Simulation summary

crystal  case  method  remark  result
amorphous In-Ga-Zn oxide (In:Ga:Zn = 4:2:3)  O atom (neighbours Ga at 1.81 Å (which has 4 O), Zn at 1.92 Å (4 O), In at 2.23 Å (5 O); 3.45 Å from the defect) at an O vacancy (charge 0; the missing O was bonded to 2 In and 2 Zn; nearest metals In at 1.7 Å, In at 2.2 Å, Zn at 2.2 Å, Zn at 2.6 Å and In at 3.4 Å)  r2SCAN with half a core hole  such values missed their lab check; a learned potential made the glass  O K-edge XAS onset shift vs. the same atom in the defect-free structure -0.68 eV; O K-edge XAS spectral centroid relative to that of the same atom in the absence of the defect 0.37 eV
clean Si(100)-p(2×2) surface with asymmetric dimers  C atom (in C4H13N2Si; bonded to 3 H and N; C-N 1.45 Å) of reacted SiH(NMe2)3 (split into C4H13N2Si (on Si) and C2H6N (on Si)), coverage 0.85 × 10¹⁴ cm⁻²  r2SCAN ΔSCF on r2SCAN+rVV10 geometries  its lab check passed, but had no case like this; other products may be lower  BE(C 1s) relative to E_vac of the surface prior to adsorption (single-line experimental calibration) 291.01 eV
amorphous In-Zn-O with In:Zn = 1:2  Zn atom (neighbours O at 2.00, 2.02, 2.03 and 2.07 Å; H at 1.69 Å; nearest metal In at 3.03 Å; 1.69 Å from the defect) at interstitial H (charge 0; as H on metal; nearest metals Zn at 1.7 Å, Zn at 1.8 Å, Zn at 2.9 Å, In at 3.1 Å and Zn at 3.2 Å)  r²SCAN  a learned potential made the glass; the isotropic part lacks core polarization; this form is never the stable one in HSE06  isotropic value of the ⁶⁷Zn hyperfine A tensor -43.0 MHz; principal ⁶⁷Zn hyperfine coupling constant of smallest magnitude -30.6 MHz; zinc-67 principal hyperfine parameter A of intermediate magnitude -35.8 MHz; principal ⁶⁷Zn HFCC (largest in magnitude) -62.7 MHz
anatase TiO2 supercell of 8 formula units with 1 Zn substituting for Ti and 2 F for O  most stable configuration found, cell and ions fully relaxed, P-42m symmetry  r2SCAN+rVV10  not checked against measurements  avg. bond distance for Ti 1.938 Å; shortest Ti bond length 1.838 Å; ECN of Ti 5.9; largest deviation of Ti from its ideal lattice site 0.09 Å; avg. bond distance for Zn 2.047 Å; shortest Zn bond length 2.006 Å
clean germanium (001) surface with a 2×1 reconstruction  reaction AsH3(g) → AsH2* + H* (dissociative adsorption; AsH2 goes to the Ge atom and H to the Sn atom) at the two atoms of one dimer (bare Ge and bare Sn), surface supercell of 2.56 nm²  transition-state theory on RPBE//r2SCAN+rVV10  r2SCAN+rVV10 missed its lab check on barriers  log10(rate/s⁻¹) per free site from the gas at 1 Torr, 300 °C -4.0; log10(rate/s⁻¹) per free site from the gas at 1 Torr, 400 °C -3.1; log10(rate/s⁻¹) per free site from the gas at 1 Torr, 500 °C -2.3; common logarithm of the rate constant in s⁻¹ for the adsorbed reactant to cross the barrier at 300 °C 5.2
Pt5 cluster on Pt(111)  before reaction with the surface  r2SCAN+rVV10  this method missed its lab check; the program warned about an electronic state  energy of the heaped or upright form less the flat-lying form 0.59 eV
amorphous InGaZnO4 of low density (5.53 g/cm³)  O atom (bonded to 1 In, 1 Ga and 2 Zn; 3.98 Å from the defect) at interstitial H (charge +1; as a hydroxyl; nearest metals Zn at 2.3 Å, Ga at 2.4 Å, Zn at 2.8 Å, Zn at 2.9 Å and Zn at 3.1 Å)  HSE06 on r2SCAN geometries  such values missed their lab check; a learned potential made the glass; the sign means little, as η is near 1  C_Q(¹⁷O) -2.63 MHz
AlH(AsH3) → AlH + AsH3 (gas phase)  -  ωB97M-V//ωB97X-D3(BJ)  not checked against measurements; the neutral has a lower form  BDE at 0 K 0.14 eV
the fcc Cu(111) / about 10 Å of melt-quenched W2C / fcc Cu(111) junction  the lowest in energy of 3 small samples, listed from the bottom up, close-packed rows parallel, the two leads twinned  PBEsol  the same calculation in r2SCAN missed its lab check; a learned potential made the glass  W_sep (rigid) at the weakest rigid cut 3.26 J/m2; work of separation after relaxation at the weakest rigid cleavage plane 3.01 J/m2; rigid-cut work of separation, lower Cu/W2C 3.50 J/m2; rigid W_sep of the interface between W2C and upper Cu 3.61 J/m2
the gas-phase dissociation SiH3(CH2Ph) → SiH2(CH2Ph) + H  -  PBE0-D3(BJ)//ωB97X-D3(BJ)  not checked against measurements  BDE at 0 K 3.70 eV
fluorite ceria  Ti_i defect  r2SCAN with HSE06 band edges  a lower state may be missing; less sure for a partly filled d or f shell; r2SCAN misplaces the host's 4f levels; the host's gap may be too narrow  transition level ε(4+/2+) measured from the VBM 2.08 eV; transition level ε(4+/2+) measured down from the CBM 1.54 eV
the gas-phase reaction Zn(N(CH3)2)(C2H5) → Zn(C2H5) + N(CH3)2  -  CCSD(T)//PBE0-D3(BJ)  not checked against measurements  molar enthalpy of reaction at 298 K 304.0 kJ/mol